Calculated properties

According to PBEsol, the (11-20) ordered LaIn0.25Ga0.75 surface (R-3m) (5.3 Å slab) (remark: doubtful: the cells may differ in a second way, such as a distortion that only some of them made, so their differences needn't come from the stated change) has a surface formation energy of 0.9 J/m^2.

At the PET-OMAD-S (machine-learned potential) level, the (101) Hf4SiP surface (P4/mcc) (10.1 Å slab) shows a surface formation energy of 2.1 J/m^2.

According to WC, the (0001) surface of Au2CuZn4 (R-3m) (20.4 Å film) (remark: doubtful: it includes the strain energy of another functional's geometry) has a surface formation energy of 0.9 J/m^2.

At the r2SCAN level, the (11-20) facet of BZO (BaZrO3) (R-3c) (8.9 Å slab) shows a surface formation energy of 1.3 J/m^2.